| formula | symmetry | case | method | remark | result | experimental value |
|---|---|---|---|---|---|---|
| interstitial hydrogen within the layer of free-standing single-layer 2H-MoTe2 | - | - | HSE | such values missed their lab check | ε(+/0) − Ev 0.83 eV; Ec − ε(+/0) 0.74 eV; ε(+1/0) vs. vacuum -4.38 eV; ε(0/-) − Ev 1.42 eV; Ec − ε(0/-) 0.15 eV; ε(0/-1) vs. vacuum -3.80 eV | - |
| wurtzite AlN | P63mc | Be on Al's site next to a vacancy of Al, net spin 1 μB at charge +1 and 0 μB at charge 0, in a metastable form at charge 0 | HISS | the same atoms are lower as another defect; this method missed its lab check | ε(+/0) − Ev 2.06 eV; Ec − ε(+/0) 4.56 eV | - |
| an adatom of Mo on free-standing monolayer phosphorene | - | - | rev-vdW-DF2 | the same atoms are lower as another defect; such values missed their lab check | ε(+/0) − Ev -0.43 eV; Ec − ε(+/0) 1.21 eV; ε(+1/0) vs. vacuum -5.58 eV; ε(0/-) − Ev 0.88 eV; Ec − ε(0/-) -0.10 eV; ε(0/-1) vs. vacuum -4.27 eV | - |
| Al2MgO4 spinel | Fd-3m, No. 227 | As in an interstitial position | r²SCAN with HSE06 band edges | a lower state may be missing; an unsure finite-size correction; the host's gap may be too narrow | ε(5+/3+) − Ev 1.76 eV; Ec − ε(5+/3+) 5.42 eV; ε(3+/2+) − Ev 3.57 eV; Ec − ε(3+/2+) 3.61 eV | - |
| rutile O2Sn | P4_2/mnm, No. 136 | Sb dopant on a Sn site | DD-RSH-CAM + a hydrogenic model with r²SCAN's band mass | the host's gap may be too wide; this method missed its lab check | ε(+/0) − Ev 4.12 eV; Ec − ε(+/0) 0.03 eV | O2Sn (P42/mnm): defect level below the conduction band 30 meV (for Sb, donor, Sb on Sn site, approximate); O2Sn (rutile, P42/mnm): defect level below the conduction band 0.034 eV (for Sb, donor, donor density 9.2e15 cm-3) |
| B4C | Cm | interstitial Ti | G₀W₀@r²SCAN + r²SCAN relaxation energies | a lower state may be missing; less sure for a partly filled d or f shell; the host's gap may be too narrow; not converged with the cell's size; not checked against measurements | ε(2+/+) − Ev 1.42 eV; ε(+/0) − Ev 2.13 eV; ε(0/-) − Ev 2.65 eV; ε(-/2-) − Ev 3.53 eV | - |
| CuAu-ordered GaAlAs2 | P-4m2 | Be on Ga's site, an ordered alloy | DD-RSH-CAM + a hydrogenic model with r²SCAN's band mass | this method missed its lab check | ε(0/-) − Ev 0.04 eV; Ec − ε(0/-) 1.99 eV | - |
| m-O2Zr | - | Cr dopant on a Zr site, spin magnetic moments of 1 and 2 μB in charge states +1 and 0, respectively | HISS | this method missed its lab check | ε(+/0) − Ev 0.95 eV; Ec − ε(+/0) 5.18 eV | - |
| Si | - | substitutional Bi | r²SCAN with HSE06 band edges + a hydrogenic model with r²SCAN's band mass | spin-orbit coupling matters here, and is left out; this method missed its lab check | ε(+/0) − Ev 1.11 eV; Ec − ε(+/0) 0.03 eV | Si (Fd-3m): defect level below the conduction band 69 meV, or 0.069 eV (for Bi, donor ground state); Si (diamond, Fd-3m): defect level below the conduction band 0.069 eV (for Bi, 300 K, donor) |
| excess Mg atom in non-crystalline AlN | - | averaged over the lowest-energy site in each cell | PBEsol on r²SCAN geometries | not checked against measurements; a learned potential made the glass; a charge between them is left out, as it didn't stay on the guest | ε(2+/0) − Ev 1.55 eV | - |
| vacancy of S in free-standing monolayer MoS2 (2H) under 2% biaxial compression | - | - | dielectric-dependent range-separated hybrid r²SCAN | such values missed their lab check | ε(0/-) − Ev 2.14 eV; Ec − ε(0/-) 0.87 eV; ε(0/-1) vs. vacuum -4.43 eV | - |
| ferroelectric LiNbO3 | - | Si dopant on an O site | DD-RSH-CAM | an unsure finite-size correction | ε(6+/4+) − Ev 4.90 eV; Ec − ε(6+/4+) 1.39 eV | - |
| wurtzite GaN | P63mc | Si on Ga's site next to a vacancy of N, net spin 1 μB at charge +3 and 0 μB at charge +2, in a metastable form at charge +3 | DD-r²SCAN | one charge is never the lowest (negative U); the pair isn't bound at some charges | ε(3+/2+) − Ev 0.37 eV; Ec − ε(3+/2+) 3.32 eV | - |
| 4H-CSi | - | O in an interstitial position paired with F in an interstitial position, lowest-energy structure taken separately for each charge | HSE | not checked against measurements | ε(+/-) − Ev 1.10 eV; pressure coefficient of the (+1/-1) transition level relative to the valence band maximum 0 meV/GPa; d[EC − ε(+1/-1)]/dP 3 meV/GPa | - |
| cubic perovskite O3SrTi | - | Co in an interstitial position | HSE | a lower state may be missing; less sure for a partly filled d or f shell; an unsure finite-size correction; the carriers may be the host's own; a charge may not be stable; the host's gap is unsure; this method missed its lab check | ε(5+/3+) − Ev 0.53 eV; Ec − ε(5+/3+) 2.80 eV | - |
| α-quartz O2Si | P3_221, No. 154 | vacant O site paired with a S dopant on an O site, overall spin moment 1 μB when the defect charge is +1, 0 μB when it is 0, metastable arrangement when it is +1 | HISS | one charge is never the lowest (negative U); this method missed its lab check | ε(+/0) − Ev 2.30 eV; Ec − ε(+/0) 6.67 eV | - |